First-principles data

O/Al(111) at a coverage of 10.9 atoms/nm², recoil ejection of Al from the surface, kick along the outward normal to the Al atom, which has 9 Al-Al and 3 Al-O bonds to the surface and lies 0.68 Å below the highest atom, 0.83 nm² cell at 0 K, one trajectory after a recoil of 9.519 eV | r2SCAN molecular dynamics | magnetisation integrated within the Al's atomic spheres at t = 6.62 fs: 0.00 μB | magnetisation integrated within the Al's atomic spheres at t = 13.46 fs: 0.00 μB | magnetisation integrated within the Al's atomic spheres at t = 19.24 fs: 0.20 μB | magnetisation integrated within the Al's atomic spheres at t = 26.53 fs: 0.18 μB | magnetisation integrated within the Al's atomic spheres at t = 33.54 fs: 0.00 μB | magnetisation integrated within the Al's atomic spheres at t = 43.32 fs: 0.00 μB